Simulation summary

At the PET-OMAD-S (machine-learned potential) level, a neutral scandium self-interstitial in InNiSc2 in No. 123 (32-atom cell, from the pure elements) shows a defect formation energy of 3.28 eV.